Simulation summary

r²SCAN+rVV10 run on tetragonal AlCuOSe (P4/nmm), at 0.5 gigapascals finished: calculated band-gap energy = 0.00 eV
HSE06 hybrid DFT run on Ca2GeO4 (Ama2), on the lattice of Sr2GeO4 finished: calculated band-gap energy = 4.59 eV
HSE06+D3(BJ) run on Sn3S4Te2 (P3m1), on the lattice of Mo3S4Te2 finished: calculated band-gap energy = 0.00 eV
HSE06 hybrid DFT run on monoclinic Nb2CoO6 (C2/m) finished: calculated band-gap energy = 4.15 eV
N12-SX run on orthorhombic In2AlSc3F14 (Imm2) finished: calculated band-gap energy = 4.57 eV
r²SCAN+rVV10 run on X2-Sc2SiO5, +0.75% (001) biaxial strain finished: calculated band-gap energy = 4.97 eV
HSE06 hybrid DFT run on monoclinic ordered TiSi1.25Ge0.75 (Cm), in the Zr4Si5Ge3 lattice finished: calculated band-gap energy = 0.00 eV
DFT (PBEsol) run on tetragonal TaRb2FrTe4 (I-42m) finished: calculated band-gap energy = 1.30 eV
sX-LDA run on rhombohedral CuSr2O2I (R-3m), -0.8% (0001) biaxial strain finished: calculated band-gap energy = 3.60 eV
HSE06 hybrid DFT run on CrHfF6 (I4/mmm), spins alternating (110) planes finished: calculated band-gap energy = 3.86 eV
HSE06 hybrid DFT run on tetragonal Ni2Fe3 (P4/mmm), -0.8% [100] uniaxial strain finished: calculated band-gap energy = 0.00 eV
HSE12s run on monoclinic Sn3GaPd2Ca2 (Cm), at 0.5 gigapascals finished: calculated band-gap energy = 0.00 eV